DFT results

formula & space group & system & functional & remark & CBM effective mass [m_0] \\
\hline
ordered Sc0.75In0.25N & Pm-3m, no. 221 & ε_biax = -1.6% in the (001) plane & mBJ & doubtful: the result may have an error that comes from the set-up or the analysis & 0.44 \\
Tl3ClBr2 & P-6m2, no. 187 & - & rSCAN & - & 0.30 \\